Calculated properties

- dimerized Ge(100) slab (2×1 reconstruction, one terminal H per dimer atom), band of the antisymmetric C-H stretch of CH3 bonded to Si (6 modes per cell) at the reacting site after the step Ge-H* + SiMe3(NMe2) → Ge-SiMe3* + HNMe2, cell area 1.3 nm²: rev-vdW-DF2 (remark: the product may have lower forms) average length of the stretching bonds 1.102 angstrom
- hydroxylated α-Al2O3(0001), with 15.3 bridging OH per nm², band of the O-H stretch of OH bonded to two Al (the higher in wavenumber of 2 such; 3 modes per cell) at the reacting site before the step O-H* + SiMe2(NMe2)2 → O-SiMe2(NMe2)* + HNMe2, 1.4 nm² cell: DFT-PBEsol average length of the stretching bonds 0.968 angstrom
- clean Si(111)-2×2 with adatoms, band of the symmetric Si-H stretch of SiH2 bonded to Cl and Si (one mode per cell) at the reacting site after the step SiH2Cl2(g) → SiH2Cl* + Cl* (at an adatom and the nearest rest atom (bare Si and bare Si)), 1.5 nm² cell: DFT-PBEsol (remark: the product may have lower forms) average length of the stretching bonds 1.498 angstrom
- hydroxylated m-HfO₂(-111) with 2.3 terminal and 2.3 bridging OH groups per nm², band of the symmetric C-H stretch of CH3 bonded to O (3 modes per cell) at the reacting site after the step O-H* + Hf(OMe)4 → O-Hf(OMe)3* + MeOH, cell area 1.3 nm²: rev-vdW-DF2 (remark: the product may have lower forms) average length of the stretching bonds 1.103 angstrom
- alpha-cristobalite SiO₂ (101) surface carrying 4.9 × 10¹⁴ single silanols/cm², band of the symmetric C-H stretch of CH3 bonded to Ga (2 modes per cell) at the reacting site after the step O-H* + GaMe3 → O-GaMe2* + CH4, cell area 1.6 nm²: DFT-PBEsol (remark: the product may have lower forms) average length of the stretching bonds 1.102 angstrom
- InP(100)-(2×2), ending in P dimers with one H each, band of the P-H stretch of PH bonded to two In and P (4 modes per cell), cell area 1.4 nm²: DFT-PBEsol average length of the stretching bonds 1.429 angstrom
- β-Si3N4(0001) with 6.0 NH2 and 6.0 NH per nm², band of the N-N stretch of NH2 bonded to N (mixed with the skeletal bend at Mo bonded to four F and two N; one mode per cell) at the reacting site after the step N-MoF5* + N2H4 → N-MoF4(NHNH2)* + HF (earlier: MoF6 binds at N-H and loses F as HF; one surface proton had also moved), 1.5 nm² cell: rev-vdW-DF2 (remark: the product may have lower forms) average length of the stretching bonds 1.382 angstrom
- bare Ru(0001), band of the Ru-C stretch of CH bonded to two C and Ru (mixed with the skeletal bend at CH bonded to two C and Ru; the higher in wavenumber of 2 such; one mode per cell) at the reacting site after the step aniline → NHPh* + H* (aniline dissociates at a bond to H), 1.0 nm² cell: r2SCAN+rVV10 (remark: the product may have lower forms) average length of the stretching bonds 2.159 angstrom, Cartesian spring constant between the bonded atoms along the internuclear axis 7.0 eV/Å², assigned motion's contribution to the vibrational band 53 %
- Si0.5Ge0.5(100), with OH on each dimer's Si and H on its Ge, on alternate sides of the row, band of the Si-O stretch of OH bonded to Si (mixed with the bend of OH bonded to Si; motion of the slab's own bonds; the lower in wavenumber of 2 such; 4 modes per cell), cell area 1.2 nm²: r2SCAN+rVV10 (remark: one random arrangement of the alloy) average length of the stretching bonds 1.660 angstrom, Cartesian spring constant between the bonded atoms along the internuclear axis 24.2 eV/Å², assigned motion's contribution to the vibrational band 64 %